formula, case, functional, remark, segregation energy from the same sort of site in bulk CoSi2 (negative if bound) at the most stable site [eV]
Σ9 (221)[1-10] symmetric tilt grain boundary in fluorite CoSi2 with S at the Co site, 0.79 at/nm² of solute, PBEsol, not checked against measurements; the solute's site lies off the boundary plane, 0.07